Simulation summary

| formula | case | functional | remark | peak absorption cross section at the oxygen K edge (1st peak out of 2) [Mb] | oxygen K-edge photoabsorption cross section at peak 2 of 2 [Mb] |
|---|---|---|---|---|---|
| glassy InGaZnO4 | O atom (neighbours Zn at 2.10 Å (which has 4 O), In at 2.11 Å (4 O), In at 2.28 Å (5 O), In at 2.42 Å (5 O); 2.45 Å from the defect) at an O vacancy (charge 0; the missing O was bonded to 3 In; nearest metals In at 1.7 Å, In at 1.8 Å, In at 2.1 Å, Zn at 3.1 Å and In at 3.2 Å), 1 eV broadening, energies calibrated against the measured ZnO peak | r2SCAN with a full core hole | not checked against measurements; a learned potential made the glass | 0.76 | 1.00 |